crystal & method & total energy change from the initial state [eV] \\
\hline
Si: the Si(001) surface with 2 Cl and 1 O added, structure 88a0de & PBEsol & -0.47 \\